Calculated properties

Formula & System & Method & Remark & Oxygen-17 isotropic hyperfine coupling (HFC) [MHz] & Principal value of A(¹⁷O) with the smallest magnitude [MHz] & Intermediate-magnitude ¹⁷O A-tensor principal component [MHz] & Largest-magnitude principal component of the oxygen-17 hyperfine interaction [MHz] \\
\hline
amorphous InGaZnO4 & O atom (neighbours Zn at 2.04 Å (which has 4 O), In at 2.11 Å (4 O), In at 2.16 Å (5 O), In at 2.22 Å (6 O); 3.15 Å from the defect) at an O vacancy (charge +1; the missing O was bonded to 1 In and 2 Ga; nearest metals Ga at 2.2 Å, In at 2.3 Å, Ga at 2.9 Å, In at 2.9 Å and Zn at 3.6 Å) & HSE06 on r²SCAN geometries & not checked against measurements; a learned potential made the glass; this form is never the stable one in HSE06 & -45.5 & -34.7 & -34.9 & -67.0 \\